DFT results

Q: What does HSE06 give for a Cu interstitial complexed with In on the Hf site (Cu_i–In_Hf) in monoclinic hafnia?
A: The pairing energy ((In_Hf-Cu_i)⁺² formed from In_Hf⁻¹ + Cu_i⁺³, > 0 is attractive) is 1.09 eV, the pairing energy ((In_Hf-Cu_i)⁺¹ formed from In_Hf⁻¹ + Cu_i⁺², > 0 is attractive) is 0.82 eV and the pairing energy ((In_Hf-Cu_i)⁰ formed from In_Hf⁻¹ + Cu_i⁺¹, > 0 is attractive) is 0.44 eV.

Q: What does r2SCAN give for the (11-20) surface of Ho3CuSiS7 [P63] (ending in Ho over HoS) (remark: 4f levels left out)?
A: The theoretical Eg,surf is 1.38 eV.

Q: What does r2SCAN give for a (1 0 1)-oriented surface of Ruddlesden-Popper strontium orthotitanate (outermost layer a half-occupied layer of O, subsurface Sr)?
A: The scalar surface stress ½ Tr f (positive if tensile) is 0.1 N/m.

Task: estimate the HSE06 result for a vacancy on the Sn sublattice (V_Sn) in ordered MgSn0.5Si0.5As2 [I-4] (remark: further charges may be stable).
Answer: charge-state transition level (+2/+1) referenced to the VBM 0.60 eV, charge-state transition level (+2/+1) under the CBM 1.29 eV, charge-state transition level (+1/0) referenced to the VBM 0.73 eV, charge-state transition level (+1/0) under the CBM 1.16 eV, charge-state transition level (0/−3) referenced to the VBM 1.63 eV and charge-state transition level (0/−3) under the CBM 0.26 eV